Hf2VGe2 in P4/mbm by r2SCAN meta-GGA → a-axis length 6.714 angstrom, c-axis length 3.807 angstrom, ρ 10.71 g/cm^3, mean nearest-neighbor separation 2.594 angstrom
CrW3B4 in Imm2, -1.5% uniaxial strain along [100] by r2SCAN meta-GGA → a-axis length 3.031 angstrom, cell length b 3.101 angstrom, c-axis length 16.71 angstrom, ρ 13.68 g/cm^3, mean nearest-neighbor separation 2.056 angstrom, minimum first-shell distance around W 2.273 angstrom